Simulation summary

Compound & System & Method & Remark & Result \\
\hline
SiCl2N(CH3)2 adsorbed on Sc/Si-terminated ScSi(010) (axes c < a < b) & - & rev-vdW-DF2 & some starts fell apart, so it may be short-lived & net Bader charge of the adsorbate -1.05 e; ΔΦ$_{ads}$ at an area of 1.16 nm² per adsorbate 0.68 eV; highest adsorbate normal-mode frequency (harmonic approximation) 3031 cm-1 \\
Cl(ads) on Al$_3$Ti(110) (Al termination, Al(CH$_3$) precoverage 5.7 nm⁻²) & 1.4 nm² cell & rev-vdW-DF2 & an adsorbed state may be short-lived; the layer has a lower arrangement that the search missed; the search may have missed a lower arrangement of the layer & net Bader charge of the adsorbate -0.86 e; Δφ on adsorption 0.15 eV; highest adsorbate normal-mode frequency (harmonic approximation) 214 cm-1 \\
CH$_2$C(CH$_2$)N on Hf/N-terminated HfN(100) & - & rev-vdW-DF2 & - & net Bader charge of the adsorbate -1.74 e; ΔΦ$_{ads}$ at an area of 1.03 nm² per adsorbate 0.67 eV; highest adsorbate normal-mode frequency (harmonic approximation) 3000 cm-1 \\
Si3H8 adsorbed on Si-terminated Mo3Si(110) precovered with 8.9 Si per nm² & 1.35 nm² cell & rev-vdW-DF2 & - & net Bader charge of the adsorbate -0.05 e; Δφ on adsorption -0.05 eV; highest adsorbate normal-mode frequency (harmonic approximation) 2155 cm-1 \\
Si(OEt)4 adsorbed on aminated monoclinic HfO2(001), with 3.8 bridging NH2 and 3.8 bridging OH per nm² & coverage 0.95 per nm², intact & r2SCAN+rVV10 & the surface is metastable, as it has a lower form & net Bader charge of the adsorbate 0.02 e; E$_{vac}$(after adsorption) − E$_{vac}$(before adsorption) -0.18 eV \\
OH on Si-H-terminated α-cristobalite SiO$_2$(101) (4.9 Si-H per nm²) & coverage 0.61 per nm², intact & r2SCAN+rVV10 & at best metastable, as a reacted form is lower in r2SCAN+rVV10 & net Bader charge of the adsorbate -0.03 e; E$_{vac}$(after adsorption) − E$_{vac}$(before adsorption) 0.17 eV; magnitude of the net Hirshfeld spin moment on the adsorbate 0.96 μB \\
O$_2$ on an initially clean, non-crystalline Al$_2$O$_3$ surface & coverage 0.90 per nm², intact & r2SCAN+rVV10 & one small patch, and a learned potential made the glass & net Bader charge of the adsorbate -0.05 e; E$_{vac}$(after adsorption) − E$_{vac}$(before adsorption) -0.35 eV; magnitude of the net Hirshfeld spin moment on the adsorbate 1.91 μB \\
O2 adsorbed on Ge(111), with one Cl on each top Ge atom & coverage 0.80 per nm², intact & r2SCAN+rVV10 & - & net Bader charge of the adsorbate -0.01 e; E$_{vac}$(after adsorption) − E$_{vac}$(before adsorption) 0.00 eV; magnitude of the net Hirshfeld spin moment on the adsorbate 2.00 μB \\